PET-OMat-S (machine-learned potential) gives triclinic MgBeSn₂P₂As₂ (P1, #1) (ε_biax = +3% in the (001) plane) an atomic volume of 24.8 Å³/atom.

DFT (PBEsol) gives Mg2Zn3Se4Te (R3m) (-2.4% uniaxial strain along [1-100]) an atomic volume of 24.8 Å³/atom.

MACE-MPA-0 (machine-learned potential) gives trigonal Ag₃In₂ (P3̄m1, #164) an atomic volume of 22.1 Å³/atom.

PET-MAD-S 1.6 (machine-learned potential) gives monoclinic Li₂CdSiS₃Te (Cm, #8) an atomic volume of 22.7 Å³/atom.

vdW-DF3-opt1 gives trigonal IrPt₂Al₂ (P3̄m1, #164) (at a pressure of 20 GPa) an atomic volume of 14.0 Å³/atom.

Stillinger-Weber (force field) predicts that CdZn4S3Te2 (Imm2) has an atomic volume of 24.2 Å³/atom.

rev-vdW-DF2 predicts that tetragonal CsCuC₂ (P4/mmm, #123) has an atomic volume of 28.2 Å³/atom.

PET-OMAD-S (machine-learned potential) gives tetragonal Mg₂YSi₂ (P4/mmm, #123) (ε_biax = -1.6% in the (001) plane) an atomic volume of 19.2 Å³/atom.